Computed values

## a free-standing (010) film of 5 cation layers cut from β (C2/m) Ga2O3, indexed on a 12.2 × 3.0 × 5.8 Å cell, bare
r2SCAN+rVV10 results
remark: not checked against measurements; it may have no barrier to the lower form; only metastable
absolute in-plane polar displacement of the cations with respect to the anions at mid-film: 0.065 angstrom
magnitude of the relative cation–anion displacement along the surface normal in the middle of the slab: 0.010 angstrom

## tetragonal (P42/nmc) Hf0.5Zr0.5O2 with Y on 6.25% of the cation sites and compensating vacancies on 1.56% of the O sites, clamped to the polar phase's (111) plane at +2% biaxial strain, in its own lowest orientation, one quasi-random Hf15Zr15Y2O63 cell
r2SCAN meta-GGA results
remark: not checked against measurements; the tetragonal cell is distorted, and is tetragonal only on average
min(a$_{pc}$, b$_{pc}$, c$_{pc}$): 5.118 angstrom
length of the middle pseudocubic axis: 5.139 angstrom
longest pseudocubic lattice constant: 5.245 angstrom